Q: What does GGA-PBE give for a sheet of Hf2SnS3Se3 (-3% biaxial strain in its plane)?
A: The electron affinity is 5.32 eV.

Task: estimate the DFT-LDA result for a freestanding sheet of HfSSe (remark: doubtful).
Answer: electron affinity 5.24 eV

Q: What does HSE06@PBE give for a freestanding sheet of MoTe2?
A: The electron affinity is 3.27 eV.

Q: What does HSE give for a freestanding sheet of Bi2S3 (-2% in-plane biaxial strain)?
A: The electron affinity is 4.05 eV.

Q: What does HSE06@PBE give for a sheet of PbSn3O4 (remark: doubtful)?
A: The electron affinity is 2.45 eV.

Q: What does PBE+SOC give for a freestanding sheet of PtSe2 (-1.5% in-plane biaxial strain)?
A: The electron affinity is 4.28 eV.

Q: What does WC give for a freestanding sheet of Mo3SSe7W (+1% in-plane biaxial strain) (remark: doubtful)?
A: The electron affinity is 4.15 eV.

Task: estimate the GGA-PBE result for a freestanding sheet of InSb2ScSe6 (remark: doubtful).
Answer: electron affinity 4.75 eV

Task: estimate the PBE+rVV10L result for a sheet of In5GaSe6 (remark: doubtful).
Answer: electron affinity 4.24 eV

Task: estimate the HSE06@PBE result for a freestanding sheet of NbReS4.
Answer: electron affinity 4.12 eV

Q: What does GGA-PBE give for a freestanding sheet of GaInTe2 (remark: doubtful)?
A: The electron affinity is 4.15 eV.

Task: estimate the HSE03 result for a freestanding sheet of OPb.
Answer: electron affinity 1.87 eV

Task: estimate the r²SCAN+D3(BJ) result for a freestanding sheet of GeO4Sn3 (remark: doubtful).
Answer: electron affinity 2.79 eV

Task: estimate the PW91 result for a sheet of AsSbSe2Te (remark: doubtful).
Answer: electron affinity 4.71 eV

Q: What does GGA-PBE give for a sheet of SnPtS4 (on the lattice of SnPtSe4)?
A: The electron affinity is 4.89 eV.

Task: estimate the r²SCAN result for a freestanding sheet of S8SnTi3.
Answer: electron affinity 6.37 eV

Q: What does rev-vdW-DF2 give for a freestanding sheet of Ge4S3Se (in the Sn4S3Se lattice)?
A: The electron affinity is 4.12 eV.

Task: estimate the AM05 result for a sheet of WMo2Re2S10.
Answer: electron affinity 4.28 eV

Task: estimate the r²SCAN result for a freestanding sheet of BiSbTe3 (remark: doubtful).
Answer: electron affinity 4.32 eV

Task: estimate the optB88-vdW result for a freestanding sheet of SSeZr (+1% in-plane biaxial strain) (remark: doubtful).
Answer: electron affinity 5.28 eV

Task: estimate the revTPSS result for a sheet of HfNBr.
Answer: electron affinity 3.99 eV

Task: estimate the HSE result for a freestanding sheet of Br4CuSb.
Answer: electron affinity 4.03 eV

Q: What does HSE06@PBE give for a freestanding sheet of SSeSn (remark: doubtful)?
A: The electron affinity is 5.12 eV.

Q: What does revPBE give for a freestanding sheet of Br2Pb?
A: The electron affinity is 3.97 eV.